First-principles data

When Ni1 Ta3 Ti4 [Im-3m] is calculated with DFT (r2SCAN), the root-mean-square Fermi velocity is 3.64 10⁵ m/s, the plasma frequency along a is 5.21 eV, the plasma frequency along b is 5.21 eV and the plasma frequency along c is 5.21 eV.